hafnium nitride (Fm3̄m), Cd hopping between interstitial positions by RPBE on r²SCAN geometries (remark: not checked against measurements) → 3D migration barrier 2.66 eV, solution energy at the highest saddle point, relative to bulk Cd 14.47 eV, true interstitial energy above the ground-state configuration on a host lattice site 2.08 eV, activation energy for migration as a true interstitial, with no stop on a host atom's site 0.58 eV
RhCl2(ads) on (Al,Rh)-terminated RhAl(110) with Al(CH3)(ads) already present at 6.9 nm⁻², slab area 1.01 × 10⁻¹⁴ cm² per cell by r²SCAN+rVV10//rev-vdW-DF2 (remark: the same calculation in rev-vdW-DF2 missed its lab check on clean surfaces; an adsorbed state may be short-lived; only a state on top of the layer, and a chemisorbed one may have been missed) → formation energy with Rh(s), HCl(g) and H₂(g) as reference states 2.10 eV
reaction HCl* → Cl* + H* on Si-terminated TaSi₂(101̄2) precovered with 9.2 Cl per nm², 1.53 nm² of surface per periodic cell by rev-vdW-DF2 (remark: the layer has a lower arrangement that the search missed; the surface itself rearranges; the layer rearranges into a higher form than its reference, and a lower one may exist; may include a further rebuilding of the surface; the layer is metastable) → length of the breaking Cl-H bond in the transition state 1.36 angstrom, transition-state imaginary-mode wavenumber with immobile slab atoms, sign dropped 471 cm⁻¹, transition-state net Bader charge of the adsorbate -0.07 e, change in forward activation energy on including zero-point energy -0.03 eV
pristine (100) face of TiN, ordered monolayer of the thiol C6H5F9S (R-SH → RS* + ½ H2, R = 1H,1H,2H,2H-perfluorohexyl) by optB88-vdW on rev-vdW-DF2 geometries (remark: not checked against measurements; a small difference, which magnifies errors) → reaction energy per additional molecule as coverage goes from 2.80 to 3.20 nm⁻² (negative if favourable) -2.0 eV, reaction energy per additional molecule as coverage goes from 3.20 to 3.74 nm⁻² (negative if favourable) -1.7 eV